Task: estimate the r2SCAN result for amorphous silicon yttrium oxynitride (Y/(Si+Y) = 0.06, N/(N+O) = 0.5) (remark: a learned potential made the glass).
Answer: low-frequency dielectric constant 7.11

Q: What does r2SCAN give for amorphous Si$_{0.81}$Al$_{0.19}$O$_{1.91}$ (remark: a learned potential made the glass)?
A: The low-frequency dielectric constant is 4.17.

Q: What does r2SCAN give for amorphous Si50K25Na15P10 oxide (remark: a learned potential made the glass)?
A: The low-frequency dielectric constant is 5.59.

Task: estimate the r2SCAN result for amorphous silicon yttrium aluminum boron oxynitride (Y/(Si+Y+Al+B) = 0.26, Al/(Si+Y+Al+B) = 0.24, B/(Si+Y+Al+B) = 0.07, N/(N+O) = 0.2) (remark: a learned potential made the glass).
Answer: low-frequency dielectric constant 9.36

Task: estimate the r2SCAN result for amorphous boron silicon oxynitride (Si/(B+Si) = 0.5, N/(N+O) = 0.39) (remark: a learned potential made the glass).
Answer: low-frequency dielectric constant 4.53

Q: What does r2SCAN give for amorphous H-B-N (40 at.% B and 14 at.% N, balance H, 1.917 g/cm3) (remark: a learned potential made the glass)?
A: The low-frequency dielectric constant is 6.00.

Q: What does r2SCAN give for amorphous Si$_{0.68}$B$_{0.22}$Mg$_{0.1}$O$_{1.79}$ (remark: a learned potential made the glass)?
A: The low-frequency dielectric constant is 4.34.

Q: What does r2SCAN give for amorphous In$_{0.11}$Ge$_{0.25}$Si$_{0.05}$Se$_{0.59}$ (remark: a learned potential made the glass)?
A: The low-frequency dielectric constant is 15.3.

Task: estimate the r2SCAN result for amorphous Si74Ba20Zr6 oxide (remark: a learned potential made the glass).
Answer: low-frequency dielectric constant 7.00

Task: estimate the r2SCAN result for amorphous Zr$_{0.64}$Ge$_{0.36}$O$_2$ (remark: a learned potential made the glass).
Answer: low-frequency dielectric constant 16.4

Q: What does r2SCAN give for amorphous Hf65Al35 oxynitride with 50% N (remark: a learned potential made the glass)?
A: The low-frequency dielectric constant is 19.2.

Q: What does r2SCAN give for amorphous Al40Ta40Ti20 oxide (remark: a learned potential made the glass)?
A: The low-frequency dielectric constant is 15.2.

Task: estimate the r2SCAN result for amorphous Mg50Si50 oxynitride with 15% N (remark: a learned potential made the glass).
Answer: low-frequency dielectric constant 8.46

Q: What does r2SCAN give for amorphous Si$_{0.5}$K$_{0.3}$B$_{0.14}$Na$_{0.06}$O$_{1.39}$ (remark: a learned potential made the glass)?
A: The low-frequency dielectric constant is 5.36.

Q: What does r2SCAN give for amorphous As$_{0.26}$Se$_{0.41}$S$_{0.33}$ (remark: a learned potential made the glass)?
A: The low-frequency dielectric constant is 9.80.

Task: estimate the r2SCAN result for amorphous silicon boron oxynitride (B/(Si+B) = 0.31, N/(N+O) = 0.58) (remark: a learned potential made the glass).
Answer: low-frequency dielectric constant 5.92

Q: What does r2SCAN give for amorphous H-B-N-C (23 at.% B, 23 at.% N and 12 at.% C, balance H, 2.002 g/cm3) (remark: a learned potential made the glass)?
A: The low-frequency dielectric constant is 5.70.

Task: estimate the r2SCAN result for amorphous Ti$_{0.37}$La$_{0.36}$Hf$_{0.27}$O$_{1.82}$ (remark: a learned potential made the glass).
Answer: low-frequency dielectric constant 23.7

Q: What does r2SCAN give for amorphous Ag$_{0.05}$Te$_{0.4}$Se$_{0.55}$ (remark: a learned potential made the glass)?
A: The low-frequency dielectric constant is 29.0.

Q: What does r2SCAN give for amorphous Ge$_{0.37}$As$_{0.06}$Se$_{0.57}$ (remark: a learned potential made the glass)?
A: The low-frequency dielectric constant is 12.2.

Q: What does r2SCAN give for amorphous silicon aluminum calcium oxynitride (Al/(Si+Al+Ca) = 0.35, Ca/(Si+Al+Ca) = 0.13, N/(N+O) = 0.5) (remark: a learned potential made the glass)?
A: The low-frequency dielectric constant is 8.74.

Q: What does r2SCAN give for amorphous Si$_{0.66}$B$_{0.34}$O$_{1.83}$ (remark: a learned potential made the glass)?
A: The low-frequency dielectric constant is 3.50.

Task: estimate the r2SCAN result for amorphous Ga$_{0.27}$Ge$_{0.18}$Se$_{0.55}$ (remark: a learned potential made the glass).
Answer: low-frequency dielectric constant 14.6

Q: What does r2SCAN give for amorphous silicon lanthanum oxynitride (La/(Si+La) = 0.07, N/(N+O) = 0.92) (remark: a learned potential made the glass)?
A: The low-frequency dielectric constant is 9.62.